Calculated properties

Task: estimate the revPBE result for PbSrSn₂O₆ in I-42m.
Answer: electron effective mass 0.44 m_e

Task: estimate the PBEsol result for Pb₃Ti₂SnO₉ in Pm ((001) plane strained biaxially by -1%) (remark: doubtful).
Answer: electron effective mass 2.70 m_e

Task: estimate the PW91 result for BaPbSn₂O₆ in P4/mmm.
Answer: electron effective mass 0.21 m_e

Q: What does TPSS give for Si₂P₂O in Cmc2₁ ((001) plane strained biaxially by +2%)?
A: The electron effective mass is 0.48 m_e.

Q: What does PBE give for ScInGa₂O₆ in P-3m1?
A: The electron effective mass is 0.31 m_e.

Q: What does PBEsol give for Y₂Sc₂GaN₅ in R3m ((0001) plane strained biaxially by -3%) (remark: doubtful: the gap is so narrow that the bands may be inverted)?
A: The electron effective mass is 0.24 m_e.

Task: estimate the PBEsol+D3 result for RbCuH₂O₂ in C2 (lattice fixed to that of KCuH₂O₂).
Answer: electron effective mass 0.77 m_e

Task: estimate the r2SCAN result for ZnAl₂O₄ spinel in Fd-3m ((001) plane strained biaxially by +2.4%).
Answer: electron effective mass 0.36 m_e